DFT results

Q: What does r2SCAN+rVV10 give for KPuSn2Cl8 (P-1, No. 2)?
A: The magnetization M is 0.42 μ_B/atom.

Q: What does r2SCAN+rVV10 give for PuSbOS2 (P2_1/m, No. 11)?
A: The magnetization M is 0.95 μ_B/atom.

Q: What does r2SCAN+U give for Li3TiV4O8 (C2/m, No. 12)?
A: The magnetization M is 0.00 μ_B/atom.

Task: estimate the r2SCAN result for Fe3Al (triiron aluminide) (P6_3/mmc, No. 194).
Answer: magnetization M 1.83 μ_B/atom
In the lab, Fe3Al (Fm-3m) shows a saturation moment per atom of 1.3 μB.